DFT results

atomic H adsorbed on α-cristobalite SiO2(101) with 4.9 Si-H per nm², coverage 0.61 per nm²
functional: r2SCAN+rVV10
remark: at best metastable, as a reacted form is lower in r2SCAN+rVV10
minimum nonbonded H(ads)···Si(surf) distance: 3.29 Å